According to RPBE at r2SCAN's lattice, F(i)-In(Ga) in gallium nitride (GaN) (charge state -1, Cs symmetry) (remark: further local modes may be missing) has a mean distance from F to 3 Ga neighbours (for the defect's F) of 2.031 Å.